- Al$_{2}$O$_{3}$ on (0001)-oriented GaN, Ga vacancy (charge +3; 3.4 Å into the GaN from the interface at the Ga face (0001) of GaN; nearest its centre are N at 0.6 Å, N at 1.7 Å and N at 1.7 Å) in a stack: PBEsol on HSE06 geometries (remark: atoms' shifts narrowly missed their lab check; one small model of the interface; the glass has partly ordered; includes a wider rearrangement of the stack; atoms move off their sites) initial-state N 1s XPS shift produced by the defect at a single atomic site 0.6 Å from its center 4.02 eV, defect-induced N 1s core-level binding energy shift (initial-state approximation, mean of 2 atoms at 1.7 Å from the defect centre) 2.33 eV, initial-state N 1s XPS shift produced by the defect at a single atomic site 2.0 Å from its center -0.15 eV, initial-state O 1s XPS shift produced by the defect at a single atomic site 2.8 Å from its center 2.09 eV, initial-state Ga 2p core-level shift (CLS) in binding energy due to the defect for a single atom at 3.0 Å from its centre (lower in value of 2 inequivalent sites there) 0.26 eV, defect-induced Ga 2p core-level binding energy shift (initial-state approximation, single atom at 3.0 Å from the defect centre, higher-valued of 2 groups there) 1.13 eV
- Si3N4 on the polar faces of Al0.25Ga0.75N, N dangling bond (backed by two Si and one Ga) (charge -1; 1.1 Å into the amorphous Si3N4 from the interface at the metal face (0001) of Al0.25Ga0.75N; nearest its centre are N at 0.0 Å, Si at 1.7 Å and Si at 1.7 Å) in a stack: PBEsol on HSE06 geometries (remark: atoms' shifts narrowly missed their lab check; one small model of the interface) initial-state N 1s XPS shift produced by the defect at a single atomic site 0.0 Å from its center -1.91 eV, initial-state Si 2p core-level shift (CLS) in binding energy due to the defect for a single atom at 1.7 Å from its centre (lower in value of 2 inequivalent sites there) -0.86 eV, defect-induced Si 2p core-level binding energy shift (initial-state approximation, single atom at 1.7 Å from the defect centre, higher-valued of 2 groups there) -0.78 eV, initial-state Ga 2p XPS shift produced by the defect at a single atomic site 1.9 Å from its center -0.74 eV, initial-state N 1s BE shift due to the defect for the atom with the 3rd highest of 3 distinct values 2.8 Å from its center -0.75 eV, defect-caused initial-state shift of the N 1s binding energy averaged over the 2 atoms 2.8 Å from the defect's center that form the 2nd highest-valued of 3 sorts there -0.60 eV
- SiO2 on the polar faces of GaN, O vacancy (charge 0; 0.7 Å into the amorphous SiO2 from the interface at the Ga face (0001) of GaN; nearest its centre are Si at 1.7 Å, Ga at 1.8 Å and O at 2.3 Å) in a stack: PBEsol on HSE06 geometries (remark: atoms' shifts narrowly missed their lab check; one small model of the interface) initial-state N 1s XPS shift produced by the defect at a single atomic site 2.9 Å from its center -0.15 eV, initial-state Ga 2p XPS shift produced by the defect at a single atomic site 3.0 Å from its center 0.03 eV, initial-state O 1s XPS shift produced by the defect at a single atomic site 3.0 Å from its center -0.18 eV, initial-state N 1s XPS shift produced by the defect at a single atomic site 3.1 Å from its center 0.20 eV, initial-state O 1s XPS shift produced by the defect at a single atomic site 3.2 Å from its center 0.07 eV, initial-state Ga 2p XPS shift produced by the defect at a single atomic site 3.3 Å from its center 0.08 eV
- GaN with Si$_{3}$N$_{4}$ films on its polar faces, N vacancy (charge +3; 5.3 Å into the amorphous Si3N4 from the interface at the N face (000-1) of GaN; nearest its centre are Si at 1.9 Å, N at 2.3 Å and N at 2.3 Å) in a stack: PBEsol on HSE06 geometries (remark: atoms' shifts narrowly missed their lab check; one small model of the interface; includes a wider rearrangement of the stack) defect-induced N 1s core-level binding energy shift (initial-state approximation, single atom at 2.8 Å from the defect centre, higher-valued of 2 groups there) 0.99 eV, initial-state N 1s XPS shift produced by the defect at a single atomic site 2.9 Å from its center 1.12 eV, initial-state Si 2p XPS shift produced by the defect at a single atomic site 2.9 Å from its center 0.94 eV, initial-state Si 2p core-level shift (CLS) in binding energy due to the defect for a single atom at 3.0 Å from its centre (lower in value of 2 inequivalent sites there) 0.54 eV, defect-induced Si 2p core-level binding energy shift (initial-state approximation, single atom at 3.0 Å from the defect centre, higher-valued of 2 groups there) 1.12 eV, initial-state N 1s XPS shift produced by the defect at a single atomic site 3.0 Å from its center 1.17 eV
- Al$_{0.25}$Ga$_{0.75}$N with SiO$_{2}$ films on its polar faces, Ga dangling bond (backed by three N) with Si in place of the Ga (charge 0; 0.5 Å into the Al0.25Ga0.75N from the interface at the metal face (0001) of Al0.25Ga0.75N; nearest its centre are Si at 0.0 Å, N at 1.9 Å and N at 1.9 Å) in a stack: PBEsol on HSE06 geometries (remark: atoms' shifts narrowly missed their lab check; one small model of the interface) initial-state N 1s core-level shift (CLS) in binding energy due to the defect for a single atom at 1.9 Å from its centre (lower in value of 2 inequivalent sites there) 0.14 eV, defect-induced ΔE$_{B}$(N 1s) (initial state, averaged over 2 atoms 1.9 Å from the defect center, higher of 2 distinct values there) 0.23 eV, initial-state Ga 2p XPS shift produced by the defect at a single atomic site 3.0 Å from its center 0.05 eV, initial-state Ga 2p core-level shift (CLS) in binding energy due to the defect for a single atom at 3.1 Å from its centre (lower in value of 2 inequivalent sites there) 0.13 eV, defect-induced Ga 2p core-level binding energy shift (initial-state approximation, single atom at 3.1 Å from the defect centre, higher-valued of 2 groups there) 0.19 eV, initial-state Al 2p XPS shift produced by the defect at a single atomic site 3.2 Å from its center 0.20 eV